Simulation summary

We ran r2SCAN+rVV10 on Co3FeSe4S4 [C2/m] and found that its formation energy per atom is -0.37 eV per atom.
We ran DFT (LDA) on CoPdS<sub>2</sub> [P-6m2] and found that its formation energy per atom is -0.37 eV per atom.
When Ag<sub>3</sub>Sn<sub>2</sub> [C2/m] is calculated with r2SCAN+SOC (remark: doubtful: it includes the strain energy of another functional's geometry), the formation energy per atom is 0.17 eV per atom.
We ran SevenNet-0 (machine-learned potential) on La4AsTe7 [P-4m2] and found that its formation energy per atom is -1.40 eV per atom.
When Ti<sub>3</sub>Ir<sub>2</sub>PdZnIn<sub>2</sub> [Amm2] is calculated with DFT (LDA) (remark: doubtful: it includes the strain energy of another functional's geometry), the formation energy per atom is -0.54 eV per atom.
We ran DFT-HSE06 on Bi6GeTe3Se2 [C2/m] and found that its formation energy per atom is -0.03 eV per atom.
When Fe<sub>6</sub>PtPdAg<sub>2</sub> [P4mm] is calculated with DFT-HSE06, the formation energy per atom is -0.08 eV per atom.
When SrTa<sub>7</sub>O<sub>9</sub> [P4/mmm] is calculated with OFR2, the formation energy per atom is -2.37 eV per atom.
When Ca2 O6 Ru1 Sb1 [C2/m, No. 12] is calculated with MACE-MPA-0 (machine-learned potential), the formation energy per atom is -2.07 eV per atom.
We ran DFT (LDA) on AgGaSO [Pc] (P1 order with 50% unlike pairs) and found that its formation energy per atom is -0.90 eV per atom.
When CaBi2O6 [P-31m] is calculated with MACE-MPA-0 (machine-learned potential), the formation energy per atom is -1.51 eV per atom.
When BaSc4Ga5 [P4/mmm] is calculated with DFT-HSE06 (remark: doubtful: it includes the strain energy of another functional's geometry), the formation energy per atom is -0.55 eV per atom.
We ran rVV10 on W<sub>2</sub>Ru [P-3m1] (remark: doubtful: it includes the strain energy of another functional's geometry) and found that its formation energy per atom is 0.24 eV per atom.
When MnFe<sub>2</sub>MgN [P4/mmm] is calculated with DFT-PBEsol, the formation energy per atom is -0.21 eV per atom.
When Pd3CoPtNi5 [Pm] is calculated with PET-OMat-S (machine-learned potential), the formation energy per atom is 0.00 eV per atom.
We ran vdW-DF on ordered Cu<sub>3</sub>Sn<sub>0.5</sub>Ge<sub>0.5</sub> [P4/mmm] (remark: doubtful: it includes the strain energy of another functional's geometry) and found that its formation energy per atom is 0.18 eV per atom.